r2SCAN gives TaRu3 [Pm-3m] a modulus of rigidity of 137 GPa, an elastic modulus (E) of 358 GPa, a Poisson coefficient of 0.30, a calculated density of 13.9 g/cm³, an inverse volume compressibility of 300 GPa and a universal elastic anisotropy (AU) of 0.69.

r2SCAN predicts that FeGeO [Amm2, orthorhombic] has a modulus of rigidity of 36.7 GPa, an elastic modulus (E) of 97.3 GPa, a Poisson coefficient of 0.33, a calculated density of 6.09 g/cm³, an inverse volume compressibility of 92.8 GPa and a universal elastic anisotropy (AU) of 0.59.

r2SCAN gives Ca₂AgGa₂ [C2/m, monoclinic] a modulus of rigidity of 23.8 GPa, an elastic modulus (E) of 61.5 GPa, a Poisson coefficient of 0.29, a calculated density of 4.59 g/cm³, an inverse volume compressibility of 49.0 GPa and a universal elastic anisotropy (AU) of 0.27.

r2SCAN predicts that Ba₂Zn₄SnSi₃ [P4mm, tetragonal] has a modulus of rigidity of 40.8 GPa, an elastic modulus (E) of 100 GPa, a Poisson coefficient of 0.23, a calculated density of 5.64 g/cm³, an inverse volume compressibility of 60.8 GPa and a universal elastic anisotropy (AU) of 0.10.